{"compound": "intermetallic SrAgAu2Zn", "space_group": "I-4m2", "method": "r2SCAN", "zinc electric field gradient (V_zz) [×10²¹ V/m²]": -0.36, "EFG asymmetry (Zn)": 0.00, "Zn quadrupolar coupling constant C_Q (absolute value) [MHz]": 1.05, "highest NQR transition frequency for Zn [MHz]": 0.315}
{"compound": "LaAuZn", "space_group": "Pnma", "method": "r2SCAN", "average La Bader charge [e]": 1.50, "average Au Bader charge [e]": -1.40, "average Zn Bader charge [e]": -0.11}
{"compound": "RaCuCmS3", "space_group": "Cmcm", "method": "r2SCAN+rVV10 shifted to the HSE06 gap", "refractive index in the long-wavelength limit": 2.47, "electronic dielectric constant": 6.10, "refractive index n (λ = 589 nm)": 2.63, "birefringence in the long-wavelength limit": 0.108, "Δn at 589 nm": 0.137, "direct optical absorption onset E_onset at 1 μm⁻¹ [eV]": 2.82}
{"compound": "rubidium yttrium chromium selenide Rb3Y2CrSe6", "space_group": "C2/m", "method": "r2SCAN+rVV10", "barycentre of the filled part of the Se 4p band referenced to the valence band edge E_v [eV]": -1.77}
{"compound": "intermetallic Zr2PtIn", "space_group": "P4/mmm", "method": "r2SCAN", "optical absorption per unit volume of a small spherical particle in water between 400 and 700 nm [μm²/μm³]": 16, "optical absorption per unit volume of a small spherical particle in water between 700 and 1350 nm [μm²/μm³]": 6.5}
{"compound": "Ca2CrWO6", "space_group": "P-1", "method": "r2SCAN+U", "Cr-site μ_spin magnitude (incl. SOC) [Bohr magnetons]": 2.33, "W-site μ_spin magnitude (incl. SOC) [Bohr magnetons]": 0.38, "net spin moment μ_S from a spin-orbit calculation [μB per formula unit]": 2.03}
{"compound": "silver technetium bromide Ag2TcBr6", "space_group": "R-3", "method": "r2SCAN+rVV10", "average volume per atom [Å^3/atom]": 26.7}
{"compound": "BeO6PbSi2", "space_group": "C2/c", "method": "r2SCAN", "silicon electric field gradient (V_zz) [×10²¹ V/m²]": -2.51, "EFG asymmetry (Si)": 0.56}
{"compound": "lead palladium protactinium selenide PbPdPaSe3", "space_group": "P21/m", "method": "r2SCAN+rVV10", "m_h* at 19° from [101] [m₀]": 12, "b-axis hole effective mass [m₀]": 32, "m_h* at 4° from [10−1] [m₀]": 37}
{"compound": "Co4RhIr", "space_group": "F-43m", "method": "r2SCAN", "Co–Co nearest-neighbor distance [angstrom]": 2.33, "minimum cobalt–iridium bond distance d_min [angstrom]": 2.74, "minimum cobalt–rhodium bond distance d_min [angstrom]": 2.74}
{"compound": "intermetallic ScMg2Au2", "space_group": "Pmmn", "method": "r2SCAN", "mean atoms-in-molecules (AIM) basin volume for Sc [Å^3]": 12.0, "mean atoms-in-molecules (AIM) basin volume for Mg [Å^3]": 7.4, "mean atoms-in-molecules (AIM) basin volume for Au [Å^3]": 38.6}
{"compound": "intermetallic Sc4TiPd5", "space_group": "P4/mmm", "method": "r2SCAN", "wavelength of the dip in reflectivity [nm]": 440, "reflectivity at the dip [%]": 24}